[r2SCAN] polar orthorhombic (Pca21) Hf0.5Zr0.5O2 with Cr on 6.25% of the cation sites and compensating vacancies on 1.56% of the O sites, stress-free, one quasi-random Hf15Zr15Cr2O63 cell: average low-frequency dielectric constant at constant strain = 23.1, static dielectric tensor component ε_11 at fixed strain, with 1 along the long axis a = 20.0, κ along b (static, fixed strain) = 24.6, clamped static relative permittivity along the polar axis c = 24.6
[r2SCAN+rVV10 with PBEsol's Born charges and ε∞] rutile polymorph of TiO2, (111) film clamped to the lattice of MoO2, space group C2/c, the ideal rutile cell's axes a ≤ b, single domain at 0 K and fixed strain (remark: this method missed its lab check; undoped rutile TiO2 comes out much too soft): average static permittivity ⟨ε_s⟩ = 97.2, through-thickness static relative permittivity = 108, static κ along the a axis = 71.4, ε_b(0) = 71.4, static permittivity ε_c = 149
[r2SCAN] P42/nmc-phase ZrO2 whose cation sites are 6.25% Gd and whose anion sites are 3.12% F, stress-free, one quasi-random Zr30Gd2O62F2 cell (remark: the same calculation in r2SCAN+rVV10 missed its lab check): average low-frequency dielectric constant at constant strain = 52.9, smallest principal component of the clamped static dielectric tensor = 19.2, intermediate principal static dielectric constant at constant strain = 66.6, greatest principal value of the static relative permittivity tensor at zero strain change = 72.8
[r2SCAN] polar orthorhombic (Pca21) ZrO2, (001) film at 0% biaxial strain (remark: not checked against measurements): average low-frequency dielectric constant at constant strain = 25.8, out-of-plane static dielectric constant at fixed strain = 27.6, one third of the trace of the optical dielectric tensor = 5.04, static dielectric tensor component ε_11 at fixed strain, with 1 along the long axis a = 21.9, κ along b (static, fixed strain) = 28.1, clamped static relative permittivity along the polar axis c = 27.6
[r2SCAN+rVV10] tetragonal (P42/nmc) HfO2 with Ce on 18.8% of the cation sites, stress-free, one quasi-random Hf26Ce6O64 cell (remark: this method missed its lab check; the tetragonal cell is distorted, and is tetragonal only on average): average low-frequency dielectric constant at constant strain = 28.9, smallest principal component of the clamped static dielectric tensor = 25.6, intermediate principal static dielectric constant at constant strain = 29.8, greatest principal value of the static relative permittivity tensor at zero strain change = 31.3
[r2SCAN+rVV10 with PBEsol's Born charges and ε∞] rutile TiO2 with 1 Zn for Ti and 1 O vacancy in 12 formula units, lowest arrangement found, stress-free, space group Pm, the ideal rutile cell's axes a ≤ b, single domain at 0 K and fixed strain (remark: this method missed its lab check; a very soft mode makes the permittivity uncertain along one axis; the cell is polar, so this may be a frozen ferroelectric's response; undoped rutile TiO2 comes out much too soft): average static permittivity ⟨ε_s⟩ = 178, static κ along the a axis = 109, ε_b(0) = 109, static permittivity ε_c = 316
[LDA] polar orthorhombic (Pca21) ZrO2 with Zn on 3.12% of the cation sites and compensating vacancies on 1.56% of the O sites, (001) film at -2% biaxial strain, one quasi-random Zr31ZnO63 cell (remark: not checked against measurements): average low-frequency dielectric constant at constant strain = 24.6, out-of-plane static dielectric constant at fixed strain = 29.0, one third of the trace of the optical dielectric tensor = 5.46, static dielectric tensor component ε_11 at fixed strain, with 1 along the long axis a = 20.1, κ along b (static, fixed strain) = 24.6, clamped static relative permittivity along the polar axis c = 29.0
[LDA] polar orthorhombic (Pca21) HfO2 with Y on 6.25% of the cation sites and compensating vacancies on 1.56% of the O sites, (001) film at -1% biaxial strain, one quasi-random Hf30Y2O63 cell (remark: not checked against measurements): average low-frequency dielectric constant at constant strain = 20.5, out-of-plane static dielectric constant at fixed strain = 21.5, one third of the trace of the optical dielectric tensor = 5.09, static dielectric tensor component ε_11 at fixed strain, with 1 along the long axis a = 18.2, κ along b (static, fixed strain) = 21.9, clamped static relative permittivity along the polar axis c = 21.5
[r2SCAN+rVV10] polar orthorhombic (Pca21) ZrO2 with Y on 6.25% of the cation sites and compensating vacancies on 1.56% of the O sites, (111) film at +1% biaxial strain, one quasi-random Zr30Y2O63 cell (remark: not checked against measurements): average low-frequency dielectric constant at constant strain = 26.8, out-of-plane static dielectric constant at fixed strain = 26.1, one third of the trace of the optical dielectric tensor = 4.96, static dielectric tensor component ε_11 at fixed strain, with 1 along the long axis a = 21.8, κ along b (static, fixed strain) = 27.9, clamped static relative permittivity along the polar axis c = 30.7
[HSE06] monoclinic (P21/c) Hf0.5Zr0.5O2 with Sc on 6.25% of the cation sites and compensating vacancies on 1.56% of the O sites, stress-free, one quasi-random Hf15Zr15Sc2O63 cell: average low-frequency dielectric constant at constant strain = 17.9, smallest principal component of the clamped static dielectric tensor = 15.3, intermediate principal static dielectric constant at constant strain = 18.5, greatest principal value of the static relative permittivity tensor at zero strain change = 19.8
[LDA] monoclinic (P21/c) Hf0.5Zr0.5O2 with Bi on 18.8% of the cation sites and compensating vacancies on 4.69% of the O sites, stress-free, one quasi-random Hf13Zr13Bi6O61 cell: average low-frequency dielectric constant at constant strain = 20.9, smallest principal component of the clamped static dielectric tensor = 18.6, intermediate principal static dielectric constant at constant strain = 21.0, greatest principal value of the static relative permittivity tensor at zero strain change = 23.2
[LDA] polar orthorhombic (Pca21) ZrO2 with Be on 3.12% of the cation sites and compensating vacancies on 1.56% of the O sites, (001) film at +2% biaxial strain, one quasi-random Zr31BeO63 cell (remark: not checked against measurements): average low-frequency dielectric constant at constant strain = 27.6, out-of-plane static dielectric constant at fixed strain = 29.8, one third of the trace of the optical dielectric tensor = 5.39, static dielectric tensor component ε_11 at fixed strain, with 1 along the long axis a = 23.0, κ along b (static, fixed strain) = 30.1, clamped static relative permittivity along the polar axis c = 29.8